{"formula": "In-Zn-O in the amorphous phase (In:Zn at. ratio 2:1)", "case": "O atom (bonded to 3 In and 1 Zn; to 4 In without the defect; 3.33 Å from the defect) at an O vacancy holding one H (charge -1; as H on metal; the missing O was bonded to 3 In; nearest metals In at 1.9 Å, In at 2.0 Å, In at 2.7 Å, Zn at 3.0 Å and Zn at 3.1 Å)", "xc": "r2SCAN", "remark": "such values missed their lab check; a learned potential made the glass; it may ionize in a larger cell; metals trap two of the electrons, and in HSE06 such forms are almost never as stable as charge +1", "oxygen-17 quadrupolar coupling C_Q [MHz]": 2.83, "asymmetry η_Q of the quadrupole coupling tensor": 0.56}
{"formula": "intermediate 2 for H₃O⁺-promoted hydrolysis of the Si–N bond of SiF₃–N(SiH₃)₂, a cluster model of silicon nitride, in water", "case": "6 further explicit waters, etchant at 1 mol/L, associative path; at this point: adduct", "xc": "ωB97M-V/SMD//B3LYP-D4", "bond order (Wiberg) of the Si–N linkage to the departing fragment": 0.74, "net atomic charge of the silicon centre from intrinsic atomic orbitals [e]": 1.94, "leaving-nitrogen IAO charge [e]": -1.33, "Wiberg bond index of the newly formed Si–O bond": 0.69}
{"formula": "diamond cubic Si", "sg": "Fd3̄m", "case": "substitutional Au complexed with the vanadium interstitial, charge 0, spin 1, about C3v symmetry, nucleus: Au with 4 Si at 2.34 to 2.44 Å and 1 V at 2.58 Å, part of the defect, 2.58 Å from the atom with the most spin", "xc": "HSE06", "remark": "transition-metal guests' couplings missed their lab check", "¹⁹⁷Au isotropic hyperfine coupling constant [MHz]": -18.1, "¹⁹⁷Au anisotropic hyperfine coupling b (A_∥ = a + 2b) [MHz]": -2.10}
{"formula": "near-interface O interstitial in Al₂O₃/Ge(001)", "case": "0.5 Å into the Ge from interface 2, the lower (001) face of Ge against Al2O3, bonded to 3 Ge at charge 0, bonded to 1 Al + 2 Ge at charge -2", "xc": "r2SCAN", "remark": "one site in one model; one charge is only metastable; includes a wider rearrangement of the stack; the defect moves or rebonds away from this site; not converged with the cell's size; its depth differs with its charge; the same calculation in HSE06 missed its lab check", "(0/-2) charge transition level above the Ge VBM [eV]": 0.50, "(-1/-2) charge transition level above the Ge VBM [eV]": 0.45}
{"formula": "Si₀.₂₅Ge₀.₇₅(001)-2×1:H (termination intact outside the reaction site)", "case": "band of the antisymmetric B-H stretch of BH2 bonded to two Si (one mode per cell) at the reacting site after the step B2H6(g) → BH3* + BH3(g) (at the two atoms of one dimer (bare Si and bare Si)), simulation cell of 2.5 nm²", "xc": "rev-vdW-DF2", "remark": "the product may have lower forms", "vibrational frequency in the harmonic approximation [cm⁻¹]": 2540}
{"formula": "cubic CaF₂", "case": "Y replacing Ca (Y_Ca), spin state with total moment 1 μB for defect charge 0 and 0 μB for defect charge -1, metastable form of the defect at charge -1", "xc": "r2SCAN + one-dimensional multiphonon theory with HSE06 coupling", "remark": "one charge is never the lowest (negative U); one charge would lose its carrier to a band; such values missed their lab check badly, and real capture can be far faster", "electron-capture cross section of the 0 charge state at 300 K, direct multiphonon process [cm²]": 5.1e-22}
{"formula": "α-cristobalite SiO2(101) with 4.9 single silanols per nm²", "case": "etch step (*O)SiF(CH3)2 + HF(g) + NH3(g) → *OH + NH3(g) + SiF2(CH3)2(g) (HF breaking the last Si-O back bond, with NH3 as the proton's relay), 1.63 nm² cell", "xc": "transition-state theory on r2SCAN+rVV10", "remark": "this method missed its lab check on barriers; a barrierless path may exist; a higher saddle may lie on the way; a proton is already shared or passed in the adsorbed state; the products lie above the transition state", "log10 of the elementary-step rate constant in s⁻¹ from the adsorbed state at T = 25 °C": -2.5, "log10 of the elementary-step rate constant in s⁻¹ from the adsorbed state at T = 250 °C": 4.2, "log10 of the elementary-step rate constant in s⁻¹ from the adsorbed state at T = 600 °C": 7.7}
{"formula": "m-HfO₂", "case": "Mg replacing Hf complexed with Sn replacing Hf (Mg_Hf–Sn_Hf), global-minimum configuration found for each charge state", "xc": "DD-r2SCAN", "remark": "the pair may not be bound; not checked against measurements", "trace of the relaxation volume tensor for q = -4, E_F at the VBM [Å3]": 21.6, "relaxation volume in charge state -4 with the Fermi level at the conduction band minimum [Å3]": 16.6, "change in formation energy per unit tensile biaxial strain in the (001) plane for charge state -4 with the Fermi level at the valence band maximum [meV/%]": -338, "dE_f/dε (uniaxial stress ∥ [100], tensile ε > 0, q = -4, E_F = E_VBM) [meV/%]": -295}